First-principles data

Mg2CdTeSe2 (Cmc21) | r2SCAN+rVV10 | net magnetic moment μ 0.0 μB/atom